DFT results

DFT-HSE06 run on Ac2PH2Br (space group P-3m1), neutral P vacancy, 24-atom cell finished: computed widest gap near the Fermi level = 1.180 eV, computed gap between filled and empty levels = 0.000 eV
PET-OMAD-S (machine-learned potential) run on Cu4Hf3Si4 (space group C2/m), neutral vacant Si site (VSi) (9-fold site), 33-atom supercell, referenced to the pure elements finished: formation energy = 2.48 eV
DFT-PBEsol run on GaCoMn (space group I4mm) finished: elastic constant C12 = 99.63 GPa, elastic constant C13 = 126.0 GPa, elastic constant C33 = 201.6 GPa, elastic constant C44 = 103.9 GPa, largest spin moment on one atom = 2.926 μB, Poisson's ratio (Hill average) = 0.330
DFT-HSE06 run on HgGa4As4Se (space group R3m), Br substituting for Se, 1 in 4 (remark: doubtful: it includes the strain energy of another functional's geometry) finished: substitution energy = 0.78 eV
rev-vdW-DF2 run on ScV2 (space group I4/mmm) (remark: doubtful: it includes the strain energy of another functional's geometry) finished: formation energy = 0.11 eV per atom
DFT-HSE06 run on NiPd2VGe2 (space group P2_1/m), (100) surface plane, 12.4 Å thick film finished: density of states within about 0.2 eV of the Fermi level = 0.423 states/eV per atom
DFT (LDA) run on Sn3S2Se4, neutral vacant Sn site (VSn) (next to 1 S and 5 Se) in a sheet, supercell of 27 atoms finished: electron affinity = 5.15 eV
rVV10 run on SnPdSe4 (space group P2/m) finished: computed band gap = 0.00 eV
DFT (LDA) run on Au2YMg (space group P6_3/mmc) finished: density of states within about 0.4 eV of the Fermi level = 0.537 states/eV per atom
MS2 run on PdCaO3 (space group Cmcm) finished: computed band gap = 1.32 eV
DFT-r2SCAN run on TiNb4C4 (space group I4/m) finished: density of states within about 0.2 eV of the Fermi level = 0.449 states/eV per atom
DFT (LDA) run on ilmenite-type lithium niobate, Ga substituting for Li (GaLi), substitution level 1/8 (remark: doubtful: it includes the strain energy of another functional's geometry) finished: substitution energy = 3.68 eV